Q: What does HSE06 give for Sb on a lattice site paired with C on a lattice site (SbSi–CSi) in silicon (spin-polarized, total moment 0 μB at charge state +1 and 1 μB at charge state 0) (remark: the pair isn't bound at some charges; from an extrapolated curve; such values missed their lab check)?
A: The relaxation energy (charge 0, from the geometry of charge +1) is 0.24 eV and the Huang Rhys factor (charge 0, from the geometry of charge +1) is 12.

Q: What does one-shot HSE06 on r2SCAN+rVV10 orbitals and geometries give for a free-standing (111) film of 6 cation layers cut from polar orthorhombic (Pca21) Hf0.5Zr0.5O2 (polar axis c, Hf and Zr in alternate planes, with 1 × (OH⁻ added on the positive face and H⁺ added on the negative face), doped with 1 La for Hf and 1 interstitial H per 45 Å² cell, dopants in the middle layers) (remark: not checked against measurements; sensitive to the arrangement of H; the k-mesh can miss a band edge)?
A: The ionisation energy (polarization's positive face) is 7.34 eV, the ionisation energy (polarization's negative face) is 6.92 eV, the electron affinity (polarization's positive face) is 1.89 eV, the electron affinity (polarization's negative face) is 1.47 eV and the calculated band gap (counting any surface states) is 5.45 eV.

Q: What does r2SCAN give for an O atom (bonded to 1 Ga and 2 Zn; 2.74 Å from the defect) at an O vacancy holding one H (charge -1; as H on metal; the missing O was bonded to 2 Ga and 2 Zn; nearest metals Ga at 1.7 Å, Zn at 2.1 Å, Ga at 2.3 Å, Zn at 2.4 Å and Zn at 2.8 Å) in gallium zinc oxide (amorphous, 1 Ga per 1 Zn) (remark: not checked against measurements; a learned potential made the glass; it may ionize in a larger cell; metals trap two of the electrons; without the cell's charged background, about 0.2 eV higher per unit of positive charge; with the core hole its sign may differ)?
A: The initial-state O 1s binding-energy shift (relative to its element's mean in the defect-free film) is -0.26 eV and the initial-state O 1s binding-energy shift (relative to the same atom without the defect) is 0.13 eV.

Task: estimate the LAK ΔSCF on r2SCAN geometries result for a Ga atom (neighbours O at 1.82, 1.83, 1.90 and 1.92 Å; nearest metal Zn at 2.81 Å) in gallium zinc oxide (amorphous, 1 Ga per 5 Zn) (sample 5, generated by quenching, no defect introduced) (remark: not checked against measurements; a learned potential made the glass).
Answer: core-level Ga 2p binding-energy shift (relative to its element's mean in the defect-free film) 0.15 eV

Task: estimate the PBEsol (partly with r2SCAN force constants) + T-matrix and Boltzmann transport result for Ru substituting for Al (RuAl) in cubic aluminum phosphide (1×10²⁰ cm⁻³ of defects in the +1 charge state, neglecting phonon-carrier scattering) (remark: the same calculation in r2SCAN missed its lab check on dopants that give free carriers).
Answer: lattice thermal conductivity at 300 K (with only the defect's mass change) 42.7 W/(m K)

Task: estimate the PBEsol ΔSCF on r2SCAN+rVV10 geometries result for a C atom (in C14H20HfO; bonded to 3 H and Hf, and to 2 Mo of the surface) of reacted Hf(MeCp)2Me(OMe) (rearranged) on clean (110) surface of molybdenum (areal coverage of 0.65 per square nanometer) (remark: not checked against measurements; other products may be lower).
Answer: core-level C 1s binding-energy shift (relative to C bonded to 3 H and Hf in gaseous Hf(MeCp)2Me(OMe), after adding the adsorbate-free surface's work function) 0.45 eV

Task: estimate the PBE0-D3(BJ)/SMD//B3LYP-D4 result for neutral aqueous hydrolysis of SiF3–OSi(OH)3 (a cluster mimicking SiO2) at the Si–O bond (microsolvated by 6 additional waters, in pure water, associative channel) (remark: this method missed its lab check).
Answer: Gibbs energy of the product complex relative to the separated reactants (25 °C) -0.7 kJ/mol

Q: What does HSE06 give for Y substituting for Al paired with Be substituting for Al (YAl–BeAl) in aluminum nitride (most favourable atomic arrangement for each defect charge) (remark: not checked against measurements)?
A: The relaxation volume (charge -1, Fermi level at the valence band top) is 8.5 Å³, the relaxation volume (charge -1, Fermi level at the conduction band bottom) is 1.5 Å³, the slope of the formation energy with tensile biaxial strain in the (001) plane (charge -1, Fermi level at the valence band top) is -353 meV/%, the slope of the formation energy with tensile strain under uniaxial stress along [100] (charge -1, Fermi level at the valence band top, minimum over orientations) is -132 meV/% and the slope of the formation energy with tensile strain under uniaxial stress along [100] (charge -1, Fermi level at the valence band top, maximum over orientations) is -113 meV/%.

Task: estimate the r2SCAN result for interstitial B in Mo3Al (Pm-3n) (most stable site, B next to 5 Mo and 2 Al, B taken from B2H6 with release of H2) (remark: not checked against measurements).
Answer: solution energy (without zero-point energy) 2.61 eV and solution energy (with zero-point energy) 2.29 eV

Q: What does RPBE on r2SCAN+rVV10 geometries give for a shorted capacitor of polar (Pca21) Hf0.5Zr0.5O2 (001) between W(110) electrodes (8 cation planes thick, ordered alloy, bcc W strained to fit the film, abrupt single-domain model, polarization counted from cubic fluorite, with 1/6 O added for each outermost cation at its top interface, polarized away from the top interface) (remark: not checked against measurements)?
A: The shift of the top interface's electron barrier from the stoichiometric interface's is 0.00 eV.

Task: estimate the PW6B95-D3(BJ)//ωB97X-D3(BJ) result for the gas-phase proton-transfer reaction Ti(OH)I3 + H2O → Ti(OH)2I2 + HI (remark: the same calculation in ωB97M-V missed its lab check on activation energies; a structure keeps a stray imaginary mode).
Answer: activation enthalpy at 298 K (from separated reactants, singlet path) 35.3 kJ/mol

Task: estimate the PBEsol result for the band of the Hf-N stretch of NH2 bonded to Hf (the higher in wavenumber of 2 such; one mode per cell) at the reacting site after the step N-HfCl2(NH2)* + NH3 → N-HfCl(NH2)2* + HCl (earlier: HfCl4 binds at N-H and loses Cl as HCl, then NH3 replaces the grafted group's Cl with NH2, releasing HCl) on β-Si3N4(0001) with 6.0 NH2 and 6.0 NH per nm² (1.5 nm² cell) (remark: not checked against measurements; the product may have lower forms; less sure, as it couples to atoms that were held).
Answer: infrared intensity (per cell, field normal to the surface) 3.1 km/mol

Q: What does r2SCAN give for La substituting for Hf paired with C substituting for O (LaHf–CO) in HZO (Pc) (polar orthorhombic phase, Hf and Zr in alternate (001) planes, charge +1, on the O site with 2 Hf at 2.12 to 2.24 Å and 2 Zr at 2.15 to 2.26 Å, atom: O with 1 C at 1.50 Å, 2 Zr at 2.18 to 2.32 Å and 2 Hf at 2.30 to 2.76 Å, 1.5 Å from the defect)?
A: The Bader charge of O (ground state) is -1.21 e and the change in the Bader charge of O (from the perfect crystal) is 0.13 e.

Q: What does HSE06 (partly with r2SCAN force constants) + T-matrix and Boltzmann transport give for Pb on Zn's site in wurtzite ZnO (P63mc) (neutral, 1e20 defects/cm³) (remark: the same calculation in r2SCAN missed its lab check; the longest shear waves are probably too slow)?
A: The mean phonon-defect scattering rate from the force-constant change alone (0.5 THz) is 0.10 ns⁻¹ and the mean phonon-defect scattering rate from the force-constant change alone (1 THz) is 1.9 ns⁻¹.

Q: What does r2SCAN give for an O atom (bonded to 2 In and 2 Zn; 3.74 Å from the defect) at an O vacancy with one H 3.8 Å away (charge -1; as H on metal; the missing O was bonded to 1 Ga and 2 Zn; the metals nearest to the vacant site are In at 1.6 Å, In at 1.8 Å, Zn at 1.9 Å, Zn at 3.5 Å and In at 3.6 Å) in amorphous multicomponent oxide with In, Ga and Zn cations in a mole ratio of 5:1:3 (remark: such values missed their lab check; a learned potential made the glass; it may ionize in a larger cell; metals trap two of the electrons, and in HSE06 such forms are almost never as stable as charge +1)?
A: The quadrupole coupling C_Q of ¹⁷O is -1.63 MHz and the field-gradient asymmetry η is 0.41.

Q: What does HSE06 give for Ca on Ga's site next to Zn on Ga's site in β-Ga2O3 (C2/m) (charge -1, spin 1/2, on the Ga site with 4 O at a mean 1.84 Å and the Ga site with 6 O at a mean 2.00 Å, about C1 symmetry, nucleus: Ga with 4 O at 1.83 to 1.87 Å, 3.43 Å from the atom with the most spin) (remark: the isotropic part lacks core polarization)?
A: The isotropic ⁶⁹Ga hyperfine coupling a is -15.0 MHz and the axial ⁶⁹Ga hyperfine coupling b (A∥ = a + 2b) is 0.34 MHz.